Simulation summary

1. amorphous InGaZnO4 generated with a cooling rate of 270 K/ps, In atom (bonded to 4 O; to 5 O without the defect; 2.51 Å from the defect) at an O vacancy (charge 0; the missing O was bonded to 1 In, 2 Ga and 1 Zn; nearest metals Ga at 1.5 Å, Zn at 1.7 Å, Ga at 2.4 Å, In at 2.5 Å and In at 3.5 Å): r²SCAN (remark: such values missed their lab check, which had only other elements; a learned potential made the glass) C_Q(¹¹⁵In) 175 MHz, electric-field-gradient (EFG) asymmetry η 0.75